Simulation summary

Compound	Space group	Case	Theory	Result
Mg2Cd4S5Se	Cm	-	HSE06	computed widest gap near the Fermi level 2.756 eV; computed gap between filled and empty levels 2.756 eV
Cu4Pd2Co8NiPt	I4/mmm	-	r2SCAN	energy of formation 0.07 eV/atom
Ba2Nb2O7	C2/m	-	HSE06	lattice constant a 7.969 Å; lattice constant b 10.54 Å; lattice constant c 5.474 Å; density 4.224 g/cm³; mean distance to the nearest neighbour 1.984 Å; β of the conventional cell 101.8 °
tetragonal AgCuZn2	I-4m2, no. 119	-	PBEsol	elastic constant C13 95.72 GPa; elastic constant C33 162.1 GPa; elastic constant C44 56.67 GPa; Poisson's ratio (Hill average) 0.398
BSi2P	I-42d	Ga substituting for B, 1 in 10	r2SCAN	lattice constant a 5.008 Å; lattice constant c 9.972 Å; mean distance from the doped site to its 4 nearest neighbours 2.302 Å; change in volume per atom 2.826 %
monoclinic Pd3Au2SnAs2	Cm, no. 8	-	PBEsol	mean distance from Au to its 9 nearest neighbours 2.854 Å; mean distance from Pd to its 9 nearest neighbours 2.760 Å
trigonal MnHfAs2	P-3m1, no. 164	-	PBEsol	energy of formation -0.57 eV/atom
monoclinic HfZrTi4N6	Cm, no. 8	-	AM05	density of states within about 0.4 eV of the Fermi level 0.401 states/eV per atom